| crystal | symmetry | case | method | remark | weak-field ordinary Hall coefficient at 295 K with the magnetic field along the a axis [×10⁻¹⁰ m³/C] | ordinary part of the weak-field Hall coefficient at 295 K for H//c (RH < 0 if electron-like) [×10⁻¹⁰ m³/C] | ordinary RH at 295 K (low-field limit, directional average, negative if electron-like) [×10⁻¹⁰ m³/C] |
|---|---|---|---|---|---|---|---|
| hexagonal CsC8 | #191 | r2SCAN structure | PBEsol + Boltzmann transport with a constant relaxation time | the same calculation in r2SCAN missed its lab check on Hall coefficients for a constant mean free path; so anisotropic that a polycrystal's value can lie far from the mean | -5.57 | 2.56 | -2.86 |